{"formula": "Hf3TiGa2Si4 (hafnium titanium gallium silicide)", "sg": "Cm", "xc": "BEEF-vdW", "density of states within about 0.4 eV of the Fermi level [states/eV per atom]": 0.464, "energy of mixing from Hf2GaSi2 and Ti2GaSi2 in the Immm structure [meV/atom]": 9.773}